First-principles data

Q: What does DFT (r2SCAN) give for Pt_i in α-quartz silicon(IV) oxide (space group No. 154) (charge state +2) (remark: such values missed their lab check)?
A: The initial-state O 1s binding-energy shift from the perfect crystal (one atom 3.3 Å from the defect's centre) is 1.98 eV, the initial-state O 1s binding-energy shift from the perfect crystal (one atom 3.4 Å from the defect's centre) is 1.61 eV and the initial-state O 1s binding-energy shift from the perfect crystal (one atom 3.6 Å from the defect's centre) is 1.63 eV.

Q: What does DFT (r2SCAN) give for C_i in monoclinic zirconium oxide (space group No. 14) (charge state +2) (remark: such values missed their lab check)?
A: The initial-state O 1s binding-energy shift from the perfect crystal (one atom 2.9 Å from the defect's centre) is 0.26 eV, the initial-state O 1s binding-energy shift from the perfect crystal (one atom 3.1 Å from the defect's centre) is 0.44 eV, the initial-state O 1s binding-energy shift from the perfect crystal (one atom 3.2 Å from the defect's centre) is 0.58 eV, the initial-state O 1s binding-energy shift from the perfect crystal (one atom 3.3 Å from the defect's centre) is 0.45 eV, the initial-state O 1s binding-energy shift from the perfect crystal (one atom 3.4 Å from the defect's centre) is 0.64 eV and the initial-state O 1s binding-energy shift from the perfect crystal (one atom 4.2 Å from the defect's centre) is 0.65 eV.